Formula & Space group & System & Theory & Remark & Result \\
\hline
Ge dangling bond (backed by three Ge) with added NH$_2$ near the GeO$_2$/Ge(001) interface & - & 1.4 Å from interface 2 on the Ge side & r²SCAN & one site in one model; shallow levels aren't counted; a lower structure may be missing; the passivant also bonds to other atoms; its depth differs with its charge & stable charge across the gap of Ge 0.00 e \\
Ru(CO)$_5$ on Al/Ru-terminated RuAl(110) & - & - & rev-vdW-DF2 & a pose with a barely broken bond is lower; some starts fell apart, so it may be short-lived & shortest bond from adsorbate Ru to surface Al 2.65 Å; shortest bond from adsorbate Ru to surface Ru 2.82 Å; shortest bond from adsorbate C to surface Ru 2.00 Å; shortest bond from adsorbate C to surface Al 2.24 Å; shortest bond from adsorbate O to surface Ru 2.24 Å; longest Ru-C bond length within the adsorbate 2.19 Å \\
gas-phase oxidative addition Rh(EtCp) + Cl2 → Rh(EtCp)Cl2 & - & - & PBE0-D3(BJ)//ωB97X-D3(BJ) & the same calculation in ωB97M-V missed its lab check on transition metals' reaction enthalpies & reaction enthalpy at 298 K -454.1 kJ/mol \\
amorphous In-Ga-Zn oxide (In:Ga:Zn = 5:1:6) & - & Zn atom (bonded to 4 O; 3.23 Å from the defect) at an O vacancy (charge 0; the missing O was bonded to 3 In and 1 Zn; nearest metals Zn at 1.6 Å, In at 2.1 Å, In at 2.3 Å, In at 2.8 Å and In at 2.9 Å) & r²SCAN & not checked against measurements; a learned potential made the glass; with the core hole its sign may differ & initial-state Zn 1s binding-energy shift (relative to its element's mean in the defect-free film) 0.17 eV; initial-state Zn 1s binding-energy shift (relative to the same atom without the defect) 0.10 eV \\
Ti$_3$SiC$_2$ (titanium carbosilicide) & P6$_3$/mmc, hexagonal & vacancy-mediated migration of Bi, substituting for Si, as a complex with a vacant Si site & r²SCAN & not checked against measurements; activation energies built on it missed their lab check & migration barrier (within the (001) plane) 0.74 eV; top of the highest hop in which the guest moves (above the lowest guest-vacancy pair) 0.74 eV \\
PdSi (palladium monosilicide) & Pnma, orthorhombic & MnP structure with b < a < c, under uniaxial tensile stress in the [001] direction & r²SCAN & - & transverse strain (along [100], at 1% tensile strain) 0.0 %; transverse strain (along [100], at 2.5% tensile strain) -0.1 %; transverse strain (along [100], at 5% tensile strain) 0.4 %; transverse strain (along [100], at 7.5% tensile strain) 0.0 %; transverse strain (along [100], at 10% tensile strain) -0.4 %; transverse strain (along [100], at 12.5% tensile strain) -0.9 % \\
rutile germanium oxide & P4$_2$/mnm, tetragonal & Si-Al pair (Si$_\text{Ge}$–Al$_\text{Ge}$), charge -1, atom: O with 1 Si at 1.76 Å, 1 Ge at 1.88 Å and 1 Al at 1.89 Å, 1.8 Å from the defect & r²SCAN & - & Bader charge of O (ground state) -1.51 e; change in the Bader charge of O (from the perfect crystal) -0.22 e \\
cubic boron monoarsenide & F-43m, cubic & Ba dopant on a B site (Ba$_\text{B}$) & G0W0 from r2SCAN + r2SCAN relaxation energies & not converged with the cell's size; not checked against measurements & transition level above valence band (+1/0) 0.54 eV; transition level above valence band (0/-1) 1.15 eV \\